{"compound": "Sc3SiC", "space_group": "Pm-3m", "system": "Ge replacing Si (Ge_Si), substituted fraction x = 1/7", "method": "PET-OMat-S (machine-learned potential)", "ΔE_sub [eV]": -0.33}
{"compound": "UCoAs2", "space_group": "P4/nmm", "system": "La replacing U (La_U), substituted fraction x = 1/8", "method": "HSE", "remark": "doubtful: it includes the strain energy of another functional's geometry", "ΔE_sub [eV]": -0.26}